First-principles data

Calculations on Ag6CdGa in P4/mmm with HSE06 yield a mean atomic volume of 17.8 Å^3/atom. With r²SCAN, we obtain for Cu3VSSe3 in R3m an elastic tensor component C13 of 27.12 GPa, an elastic tensor component C33 of 66.87 GPa, an elastic tensor component C44 of 27.66 GPa, a ν (Hill average) of 0.252, a polycrystalline longitudinal elastic wave velocity v_l of 3.862 km/s and a S-wave velocity of the polycrystalline material of 2.225 km/s. With HSE06, we obtain for WCu8 in I4/mmm (on the lattice of WIr8) a density of electronic states g(E) within roughly 0.2 eV on either side of the Fermi level of 0.448 states/eV per atom. With BEEF-vdW, we obtain for trigonal BaZn2Bi2 in P-3m1 a lowest ω_opt(Γ) (< 0 if imaginary) of 22.82 1/cm. With MEAM (force field), we obtain for Cr3Si-type V3Ni (-1% [111] uniaxial strain) a mean atomic volume of 13.1 Å^3/atom. With PBEsol, we obtain for CoAg4Cu5 in P3m1 a density of electronic states g(E) within roughly 0.2 eV on either side of the Fermi level of 0.455 states/eV per atom, a spin polarization near the Fermi level of -30.90 % and a largest on-site spin moment of 1.732 Bohr magnetons. Calculations on tetragonal Ga3PBi2 in P4/mmm with r²SCAN yield a formation energy of 0.27 eV per atom. As measured, La3NbO7 (phase not stated) has a band gap of 3.9 eV (powder). Calculations on orthorhombic La3NbO7 in Cmcm with mBEEF yield a calculated energy gap of 3.46 eV. Calculations on tetragonal Sc4RuFe in I422 (under 4 GPa pressure) with PBEsol yield a density of electronic states g(E) within roughly 0.2 eV on either side of the Fermi level of 0.850 states/eV per atom, a Hill shear modulus of 31.57 GPa, an aggregate Young's modulus Y (VRH) of 86.65 GPa, an elastic tensor component C11 of 166.2 GPa, an elastic tensor component C12 of 99.51 GPa and an elastic tensor component C13 of 74.81 GPa. Calculations on monoclinic Ag2Cd2InGa in Pm (+1.2% (001) biaxial strain) with optB88-vdW yield a density of electronic states g(E) within roughly 0.2 eV on either side of the Fermi level of 0.315 states/eV per atom. Calculations on tetragonal Ta2NbMo3 in I4/mmm with r²SCAN yield a density of electronic states g(E) within roughly 0.4 eV on either side of the Fermi level of 0.744 states/eV per atom. With EAM (force field), we obtain for trigonal Ni7Al2 in P-3m1 a lowest ω_opt(Γ) (< 0 if imaginary) of 88.97 1/cm. Calculations on tetragonal VFe2Ni5 in I4/mmm with PBEsol (remark: doubtful) yield a lowest ω_opt(Γ) (< 0 if imaginary) of 122.9 1/cm. Calculations on trigonal Ta3V2CN4 in P3m1 with r2SCAN+SOC yield a mean atomic volume of 10.1 Å^3/atom. Calculations on tetragonal ScNbO4 in P-4m2 with PBEsol (remark: doubtful) yield an electron band mass of 0.60 m₀. Calculations on trigonal NbMoInC in P-3m1 with WC yield a density of electronic states g(E) within roughly 0.2 eV on either side of the Fermi level of 0.541 states/eV per atom. Calculations on tetragonal Fe2ZnSi in P4/mmm (+4.5% [001] uniaxial strain) with TPSS yield a net magnetization of 0.49 μB per atom. With PBEsol, we obtain for monoclinic Sc2PdSi2 in C2/m (+2.4% [001] uniaxial strain) a strain energy of 4.734 meV per atom and a σ_uniaxial (tensile > 0) of 3.749 GPa. Calculations on B-Ta2O5 in C2/c with PBEsol yield a hole effective mass (harmonic mean over directions) of 3.911 m₀. Calculations on cubic ScPd2Sb in Fm-3m with HSE06 yield a calculated energy gap of 0.00 eV. With PBEsol, we obtain for Ca2BiNbO6 in C2/m (-1% uniaxial strain along [010]) a hole effective mass (harmonic mean over directions) of 0.529 m₀, a strain energy of 0.746 meV per atom and a σ_uniaxial (tensile > 0) of -1.532 GPa. With r²SCAN, we obtain for rhombohedral AlGaN2 in R-3m a mean atomic volume of 8.8 Å^3/atom. With r²SCAN, we obtain for monoclinic Ga4AlBAs4Sb2 in Cm a calculated smallest direct gap of 0.744 eV. Calculations on monoclinic ScTaCoSi2 in C2/m (under 4 GPa pressure) with PBEsol yield a mean atomic volume of 14.2 Å^3/atom.